Task: estimate the PBEsol on r2SCAN geometries result for the recoil ejection of HfF4 from the surface of rearranged form of amorphous HfO2 with F, then modified (O replaced by 2 F: 2.5 per nm²) (kick along the outward normal to the group HfF4 as a whole with ligands that it shared with its neighbours, which has 1 Hf-F, 1 Hf-O and 3 F-Hf bonds to the surface and whose Hf lies 1.86 Å below the highest atom, 1.19 nm² cell at 0 K) (remark: not checked against measurements; a learned potential made the glass).
Answer: frozen-atom removal energy (to take neutral HfF4 far away with every atom frozen) 10.79 eV

Task: estimate the PBEsol on r2SCAN geometries result for the recoil ejection of SiF from the surface of clean Si(100)-p(2×2) (buckled dimers) + 1.7 HF/nm² (kick along the outward normal to the group SiF as a whole, which has 3 Si-Si bonds to the surface and whose Si lies 1.50 Å below the highest atom, 1.18 nm² cell at 0 K) (remark: the same calculation in r2SCAN missed its lab check on differences between elements' cohesive energies).
Answer: frozen-atom removal energy (to take neutral SiF far away with every atom frozen) 6.22 eV

Q: What does r2SCAN+rVV10 on r2SCAN geometries give for the recoil ejection of F from the surface of pristine Al(110) after an uptake of 8.9 F atoms nm⁻² (kick along the outward normal to the F atom, which has 1 F-Al bond to the surface and is outermost, 0.90 nm² cell at 0 K) (remark: the same calculation in r2SCAN missed its lab check on differences between elements' cohesive energies)?
A: The frozen-atom removal energy (to take neutral F far away with every atom frozen) is 7.14 eV.

Task: estimate the r2SCAN+rVV10 on r2SCAN geometries result for the recoil ejection of H from the surface of Ge(100)-(2×1):OH,H (one OH and one H per dimer, same-side OH ordering along the row) (kick along the outward normal to the H atom, which has 1 H-Ge bond to the surface and lies 0.66 Å below the highest atom, 1.28 nm² cell at 0 K) (remark: the same calculation in r2SCAN missed its lab check on differences between elements' cohesive energies).
Answer: frozen-atom removal energy (to take neutral H far away with every atom frozen) 3.16 eV